{"compound": "Cd2HgSSe2(010) surface", "space_group": "Cmc21, no. 36", "system": "11.0 Å thick film", "method": "sX-LDA", "E_vac − E_CBM [eV]": 4.8}
{"compound": "In2HfCl2Br4(001) surface", "space_group": "C2/m, no. 12", "system": "17.9 Å thick film", "method": "r2SCAN", "E_vac − E_CBM [eV]": 3.6}
{"compound": "scheelite-type calcium molybdate(101) surface", "system": "14.2 Å thick film", "method": "r2SCAN", "E_vac − E_CBM [eV]": 2.4}
{"compound": "CdGaSbSe", "space_group": "R3m", "system": "(11-20) surface, 15.1 Å film", "method": "HISS+SOC", "E_vac − E_CBM [eV]": 3.8}
{"compound": "InMnI3", "system": "(110)-cut slab, ≈8-Å-thick layer with the outermost I substituted by Br, indices in the ordered crystal's lattice basis", "method": "r2SCAN", "E_vac − E_CBM [eV]": 3.9}
{"compound": "CsYSnCl6(11-20) surface", "space_group": "P312, no. 149", "system": "3.6 Å thick film", "method": "MGGAC", "E_vac − E_CBM [eV]": 3.2}
{"compound": "PbClBr(010) surface", "space_group": "Pnma, no. 62", "system": "9.1 Å thick film", "method": "HISS", "E_vac − E_CBM [eV]": 3.4}
{"compound": "β-boron oxide(010) surface", "space_group": "Cmc21, no. 36", "system": "6.9 Å thick film", "method": "PBEsol", "E_vac − E_CBM [eV]": 1.5}
{"compound": "titanium orthosilicate", "system": "(010)-cut slab, ≈9-Å-thick layer with the outermost O substituted by S, indices in the ordered crystal's lattice basis", "method": "HISS", "E_vac − E_CBM [eV]": 5.6}
{"compound": "Tl4ZrTe4(110) surface", "space_group": "C2/m, no. 12", "system": "4.0 Å thick film", "method": "LDA", "E_vac − E_CBM [eV]": 4.1}
{"compound": "LiAlH4", "space_group": "I41/a", "system": "(001) surface, 5.2 Å film", "method": "rev-vdW-DF2", "E_vac − E_CBM [eV]": 2.2}
{"compound": "Cs2AuCdO(010) surface", "space_group": "P21/m, no. 11", "system": "9.7 Å thick film", "method": "r2SCAN+D3(BJ)", "E_vac − E_CBM [eV]": 1.8}